Calculated properties

HSE gives substitutional hafnium on the aluminum site neighboring an aluminum-site vacancy in AlN (charge +1, spin 3/2, about Cs symmetry, nucleus: Al with 4 N at 1.87 to 1.89 Å, 1.89 Å from the atom with the most spin, mean of 2 alike) (remark: the ground state is unsure) a quadrupole coupling constant CQ(²⁷Al) of 4.05 MHz, an EFG asymmetry (Vxx − Vyy)/Vzz of 0.23, a local spin population from Voronoi analysis of 0.004 electrons, a Ns↑ − Ns↓ in the atom's PAW sphere of -0.003 electrons, a p-projected spin magnetization within the atom's PAW sphere of -0.004 electrons and a Nd↑ − Nd↓ in the atom's PAW sphere of 0.005 electrons.